compound & space group & theory & result \\
\hline
C13H15Cl2NO3Ru & P-1 & r²SCAN+rVV10 & electron DOS mass m$_{de}$ 6.7 m0; effective conduction band density of states (300 K) 4.3e+20 cm^-3; gap to the next-higher conduction band 0.00 eV; m$_{h}$* 11 m0; valence-band density-of-states effective mass 9.5 m0; effective density of states for holes at T = 300 K 7.4e+20 cm^-3 \\
Al$_{2}$WO$_{6}$ & P-31m, no. 162 & r²SCAN with spin–orbit coupling & VB spin splitting 0.00 meV; linear spin-splitting coefficient for holes 0.00 eV Å; conduction-electron spin splitting 0.00 meV; spin-splitting parameter α of the conduction band 0.00 eV Å \\
C$_{8}$H$_{16}$MnN$_{8}$O$_{6}$ & P2$_{1}$/c, no. 14 & r²SCAN+rVV10 & a-axis hole mass m$_{h}$,a 41 m0 \\
Tl$_{4}$PaU$_{3}$S$_{12}$ & Im-3m, no. 229 & r²SCAN+rVV10 & formation enthalpy -1.24 eV/atom \\
Ca$_{3}$GaAl & Cmcm, no. 63 & r²SCAN & mean Bader charge on calcium atoms 1.21 e; mean Bader charge on gallium atoms -1.83 e; mean Bader charge on aluminum atoms -1.80 e \\
Sb$_{4}$Se$_{3}$SI$_{4}$ & Pm, no. 6 & r²SCAN+rVV10 & normalized first moment of the occupied S 3p projected density of states about the VBM -2.67 eV; 5p orbital population per I atom (occupied states) 5.3; normalized first moment of the occupied I 5p projected density of states about the VBM -1.66 eV \\
Ba$_{3}$Ag$_{3}$In & Cmcm, no. 63 & r²SCAN & shear modulus 10.8 GPa; modulus of elasticity in tension 29.0 GPa; Poisson's coefficient ν 0.34; density 6.11 g/cc; inverse volume compressibility 30.0 GPa; universal anisotropy index (5G_V/G$_{R}$ + K$_{V}$/K$_{R}$ − 6) 0.49 \\
Na3LiBr4 & Cmmm & r²SCAN+rVV10 & energy above the convex hull 11 meV/atom; atomisation energy per atom 3.14 eV/atom; density 3.38 g/cc \\